free-standing ZrO2 slab (parent phase: monoclinic P21/c, orientation: (-111), cation layers: 8), clean slab by PBEsol on r²SCAN+rVV10 geometries (remark: not checked against measurements) -> surface formation energy (mean of both faces) 1.1 J/m², energy with respect to the bulk monoclinic (P21/c) phase 187.0 meV per cation, absolute value of the vacuum-level discontinuity across the film 0.00 eV
unsupported c-HfO2(111) film (P-43m, 5 cation layers), at +1.5% biaxial strain, bare, held to its symmetry by r²SCAN on r²SCAN+rVV10 geometries (remark: not checked against measurements; keeps its phase only while its symmetry is held) -> surface formation energy (mean of both faces, relative to the equally strained crystal) 1.4 J/m², relative energy (unstrained monoclinic P21/c bulk taken as zero) 575.0 meV per cation, ΔE_vac (P+ surface minus P− surface) 0.05 eV
T-phase (P42/nmc) Hf0.5Zr0.5O2 (110) film with 2 layers of metal ions and vacuum on both sides, indexed using lattice parameters 3.6, 3.6 and 5.2 Å, alternating planes of hafnium and zirconium, uptake of 2 H2O per 26 Å² cell on each face by r²SCAN on r²SCAN+rVV10 geometries (remark: the same calculation in r2SCAN+rVV10 missed its lab check) -> surface formation energy (mean of both faces, relative to the crystal and free H2O at 0 K) -0.3 J/m²